First-principles data

| crystal | case | theory | remark | result |
|---|---|---|---|---|
| Si(100)-(2×1), with one F on each dimer atom | Si atom (in Cl2HSi; bonded to H and 2 Cl, and to F of the surface) of reacted SiHCl3 (split into Cl2FHSi (with F from the slab, with no bond to the surface) and Cl (on Si)), coverage 0.85 per nm² | r²SCAN+rVV10 | other products may be lower | bond length Si-H 1.46 Å; bond length Si-Cl 2.02 Å; bond length Si-F (to the surface) 1.59 Å; height above the adsorbate-free surface's top heavy atom 1.8 Å |
| uncovered (100) face of Si0.5Ge0.5, reconstructed into asymmetric dimers with primitive (2×2) periodicity | Si atom (in Cl2HSi; bonded to H and 2 Cl, and to Ge of the surface) of reacted SiHCl3 (split into Cl2HSi (on Ge) and Cl (on Si)), coverage 0.82 × 10¹⁴ cm⁻² | r²SCAN+rVV10 | one random arrangement of the alloy; other products may be lower | bond length Si-H 1.48 Å; bond length Si-Cl 2.06 Å; bond length Si-Ge (to the surface) 2.36 Å; height above the adsorbate-free surface's top heavy atom 1.7 Å |
| Ru(0001) slab with an ordered (2×2) overlayer of O adatoms in threefold hcp positions (¼ monolayer) | Si atom (bonded to 3 H and N; Si-N 1.78 Å) of intact adsorbed trisilylamine, coverage 0.99 × 10¹⁴ cm⁻² | r²SCAN+rVV10 | at best metastable, as a reacted form is lower | bond length Si-H 1.48 Å; height above the adsorbate-free surface's top heavy atom 2.5 Å |
| bare (0001) surface of α-Al2O3 | Si atom (in C4H12NSi; bonded to 2 H and N, and to O of the surface) of reacted SiH3(NEt2) (split into C4H12NSi (on Al and O) and H (on Al)), coverage 0.73 × 10¹⁴ cm⁻² | r²SCAN+rVV10 | other products may be lower | bond length Si-H 1.47 Å; bond length Si-N 1.86 Å; bond length Si-O (to the surface) 1.69 Å; height above the adsorbate-free surface's top heavy atom 1.9 Å |